* Re migration along a Σ3 [1-10](111) symmetric tilt boundary of bcc-Mo: RPBE (remark: the same calculation in r2SCAN missed its lab check) segregation energy relative to the most stable site in bulk Mo (negative = favourable) -0.46 eV